First-principles data

[PBEsol] scandium cadmium indium oxide ScCdInO4 (R3m): elastic Debye temperature θD = 347.5 K
[PBEsol] calcium strontium chloride Ca2SrCl6 (P-62m) (remark: doubtful: the cell is unstable against strain in DFT): elastic constant C11 = 32.00 GPa, elastic constant C12 = 79.44 GPa, elastic constant C13 = 30.99 GPa, elastic constant C33 = 59.52 GPa, elastic constant C44 = 23.24 GPa
[r²SCAN] Al4CN2O (I-42m), at p = 9 GPa: lowest optical phonon frequency at Γ (imaginary shown as negative) = 321.4 cm^-1, mean κ_lat (T = 300 K) = 137.8 W m⁻¹ K⁻¹, basal-plane (⊥ c) lattice thermal conductivity at T = 300 K = 139.2 W m⁻¹ K⁻¹, c-axis κ_lat at 300 K = 135.0 W m⁻¹ K⁻¹, lattice thermal conductivity (κxx + κyy + κzz)/3 at 300 K with one isotope per element = 138.0 W m⁻¹ K⁻¹
[PBEsol] Mg3AuCu2 (P-3m1): DOS near EF (about ±0.2 eV) = 0.295 states/eV per atom, orientationally averaged unscreened plasma frequency = 8.073 eV, in-plane Drude plasma frequency = 8.090 eV, ħω_p,c = 8.038 eV, direction-averaged resistivity scaling figure of merit (ρ0λ) = 8.999 10⁻¹⁶ Ω m², basal-plane resistivity scaling figure of merit (ρ0λ) = 8.996 10⁻¹⁶ Ω m²
[PBEsol] magnesium mercury zinc sulfide MgHg2ZnS4 (P3m1): formation energy = -0.6 eV per atom
[SevenNet-0 (machine-learned potential)] Ti-Mo-Ni compound Ti2MoNi (P4/mmm) (remark: without LO-TO splitting): highest Γ-point phonon frequency = 245 cm^-1
[r²SCAN+D3(BJ)] zirconium platinum sulfide ZrPtS4 (C2/m): mean atomic volume = 21 A^3/atom
[r²SCAN+rVV10] Ta-V compound Ta5V (P4/mmm): DOS near EF (about ±0.2 eV) = 1.403 states/eV per atom
[PET-OMat-S (machine-learned potential)] In2Au4AsBi (Fmmm), keeping the In2Au4SbBi lattice: lowest optical phonon frequency at Γ (imaginary shown as negative) = -26.52 cm^-1
[r²SCAN] Hg2ZnSeTe2 (Cm): formation energy = -0.3 eV per atom
[PBEsol] molybdenum gallium nitride MoGaN2 (P3m1): elastic constant C13 = 153.0 GPa, elastic constant C33 = 521.8 GPa, elastic constant C44 = 59.84 GPa, orientationally averaged unscreened plasma frequency = 3.987 eV, in-plane Drude plasma frequency = 3.370 eV, ħω_p,c = 4.997 eV
[PBEsol] Hf2N2O (I4/mmm) (remark: doubtful: two programs disagree under PBEsol): mean atomic volume = 17 A^3/atom